{"formula": "marcasite-type NiSe2", "sg": "Pnnm", "xc": "HISS+SOC", "calculated Eg [eV]": 0.00}
{"formula": "La3RuIn", "sg": "P63/mmc", "case": "(10-10) surface, 19.5 Å film", "xc": "HSE06", "calculated Eg [eV]": 0.00}